vacuum-separated ZrO2 (100) slab containing 6 cation planes and constructed from the non-centrosymmetric orthorhombic structure (space group Pca2_1), polar axis c, 1×2 cell, bare, 1 Nb for Zr and 1 N for O per 51 Å² cell, dopants in the outermost cation layer / one-shot HSE06 on r²SCAN+rVV10 orbitals and geometries (remark: the same calculation in r2SCAN+rVV10 missed its lab check; the doped film is only metastable with the dopants in the middle) / segregation energy from the film's middle (negative if favorable): -0.701 eV per Nb
aqueous conversion of [CuF4(H2O)2]⁻ (octahedral, triplet) to [CuF4]⁻ (square planar, singlet), water gained or lost referenced to the liquid / LC-ωPBE-D3(BJ)/SMD//B3LYP-D4 with no outer waters (remark: not checked against measurements) / standard Gibbs energy change at 25 °C: -23.4 kJ/mol
Hf0.75Zr0.25O2:Si (Pca2₁, Si on 3.12% of cation sites), no applied stress, one SQS realization with cell contents Hf23Zr8SiO64 / PBEsol (remark: not checked against measurements) / mean optical permittivity: 5.19
Co transport along the (20-21)/[1-210] symmetric tilt grain boundary in hexagonal close-packed Ru / PBEsol (remark: the same calculation in r2SCAN missed its lab check) / activation energy including any defect formation (along [1-210]): 3.55 eV / activation energy including any defect formation (along [10-1-4]): 4.61 eV / activation energy in the easiest direction minus the bulk's: -1.64 eV / activation energy in the easiest direction minus the bulk's, plus the segregation energy: -1.98 eV
B4 ZnO, pair made of silver substituting for zinc and nitrogen substituting for oxygen, ground-state structure at each charge state q / r2SCAN (remark: its two charges lie on unlike sites or axes; one charge would lose its carrier to a band; not checked against measurements) / transition level above valence band (+2/0): -0.18 eV / pressure coefficient of the transition level's height above the valence band (+2/0): -49 meV/GPa / pressure coefficient of the transition level's depth below the conduction band (+2/0): 60 meV/GPa
Ga2O3 with an amorphous structure, O atom (bonded to 3 Ga; 3.42 Å from the defect) at an O vacancy with one H 2.5 Å away (charge -1; as H on metal; the missing O was bonded to 3 Ga; the metals nearest to the vacant site are Ga at 1.1 Å, Ga at 1.6 Å, Ga at 2.5 Å, Ga at 3.1 Å and Ga at 3.4 Å) / HSE06 on r²SCAN geometries (remark: such values missed their lab check; a learned potential made the glass; metals trap two of the electrons) / quadrupole coupling C_Q of ¹⁷O: 6.14 MHz
SiHCl3 on OH/H-terminated Ge(100)-(2×1), one of each per dimer, with the OH groups all on one side of the dimer row, coverage 0.78 per nm², reacted: split into SiOHCl3 (with OH from the surface, unbound) and H (on Ge), 1 Si-H bond opened / ωB97M-V//r²SCAN+rVV10 (remark: not checked against measurements; other products may be lower) / reactive adsorption energy from the gas (negative if exothermic): -1.70 eV
pristine Ni(111) surface, etch step Cl2(g) → 2 Cl (each on 3 Ni) (Cl2 breaking its Cl-Cl bond), cell area 0.83 nm² / r²SCAN+rVV10 (remark: not checked against measurements) / reaction energy (from the separated reactants to the product): -5.24 eV
Al1 Ni3 (space group Pm-3m), L1₂ structure, shear on (111) along [11-2], all other stresses relaxed / r2SCAN / true shear stress (at 1.4% shear strain): 0.89 GPa / true shear stress (at 3.5% shear strain): 2.11 GPa / true shear stress (at 7% shear strain): 3.99 GPa / true shear stress (at 10.5% shear strain): 5.12 GPa / true shear stress (at 12.2% shear strain): 5.42 GPa
Al1 N1 (space group P6_3mc), mode I cleavage on (0001), hexagonal wurtzite / r2SCAN (remark: this method missed its lab check; may depend on the slab's thickness; leaves out plastic flow and lattice trapping) / Griffith mode-I fracture toughness: 1.44 MPa m^0.5
amorphous-phase Ta3N5, one H2 molecule, energetically preferred site in one glass model, centered 2.31 Å from the nearest atom of the unperturbed network, closest approach H–N at 2.12 Å, guest at rest / r²SCAN+rVV10 (remark: a learned potential made the glass; for the intact gas, which may also react with the glass) / harmonic wavenumber of the guest with the glass held still (highest mode): 4090 cm-1 / harmonic wavenumber of the guest with the glass held still (2nd highest mode): 730 cm-1 / harmonic wavenumber of the guest with the glass held still (3rd highest mode): 670 cm-1 / harmonic wavenumber of the guest with the glass held still (4th highest mode): 520 cm-1 / harmonic wavenumber of the guest with the glass held still (5th highest mode): 480 cm-1 / harmonic wavenumber of the guest with the glass held still (6th highest mode): 410 cm-1
a-InGaZnO4 terminated by OH at an areal density of 6.9 nm⁻², band of the rock of CH3 bonded to Si (the 2nd highest in wavenumber of 3 such; one mode per cell) at the reacting site before the step O-H* + O-SiMe2(NMe2)* → (O)2SiMe2* + HNMe2 (earlier: SiMe2(NMe2)2 binds at O-H and loses NMe2 as HNMe2), simulation cell of 1.2 nm² / PBEsol (remark: not checked against measurements; one small patch, and a learned potential made the glass; rough, from few k-points) / infrared intensity (per cell, summed over both in-plane directions): 3.3 km/mol
gaseous Ru(CH3)2F3 / PW6B95-D3(BJ)//ωB97X-D3(BJ) / energy of the doublet relative to the quartet: 21.7 kJ/mol
Si-I, titanium interstitial defect, charge 0, spin 1, about C3v symmetry, nucleus: Si with 4 Si at 2.35 to 2.36 Å, 4.52 Å from the atom with the most spin, mean of 3 alike / PBEsol on HSE06 geometries (remark: the ground state is unsure; the isotropic part lacks core polarization) / isotropic ²⁹Si hyperfine coupling a: 3.58 MHz / axial ²⁹Si hyperfine coupling b (A∥ = a + 2b): -0.10 MHz
Na-doped wurtzite Zn0.67Mg0.33O with 8.33% cation substitution and compensating O vacancies on 4.17% of O sites, no applied stress, one SQS realization with cell contents Zn28Mg16Na4O46 / PBEsol (remark: the same calculation in r2SCAN+rVV10 missed its lab check) / optical permittivity perpendicular to c: 4.00 / optical permittivity along c: 4.08
a Ge vacancy near the interface of SiO2 on Ge(001), 0.8 Å into the Ge from interface 1, at a site bonded to 2 Ge + 2 O, Fermi level at the VBM of Ge, against Ge / HISS (remark: one site in one model; the defect moves or rebonds away from this site; not converged with the cell's size; not checked against measurements) / formation energy (charge -3): 5.07 eV